Computed values

* methyl-functionalized amorphous SiO₂ (model of SiOCH) with 2.8 Si-CH₃/nm² and 1.4 OH/nm², reaction O-H* + SiMe2(NMe2)2 → O-SiMe2(NMe2)* + HNMe2 (SiMe2(NMe2)2 = bis(dimethylamino)dimethylsilane), in-plane cell area 1.45 nm²: ωB97M-V//r²SCAN+rVV10 (remark: r2SCAN+rVV10 missed its lab check on barriers; one patch of a glass that a learned potential made; the slab may have a lower form) Ea from the adsorbed state 0.48 eV, TS energy relative to separated reactants -0.42 eV
* hydrogen-terminated Si(111) surface with one H atom bonded to each topmost Si, reaction Si-H* + SiCl4 → Si-SiCl3* + HCl (ligand exchange on a hydrogen-ended surface), A_cell = 1.15 nm²: RPBE//r²SCAN+rVV10 (remark: not checked against measurements) Ea (from the adsorbed state) 3.12 eV, ETS relative to the separated reactants 3.27 eV, reverse activation energy relative to the adsorbed products 2.22 eV, maximum rise in energy from any state to a later one on the full reaction and desorption profile 3.27 eV